DFT results

[r2SCAN meta-GGA] CsUO3Br in P21/m, monoclinic, uniaxial strain ε = +3% along [010]: longest Br–neighbour distance in the first coordination sphere = 3.163 Å, average lateral strain = -0.772 %